First-principles data

compound  space group  functional  largest persistent d-electron local moment in the paramagnet [μ_B]  largest instantaneous d-shell magnetic moment [μ_B]
LaBiTiAlO₆  R3  PBEsol+DMFT  0.919  1.334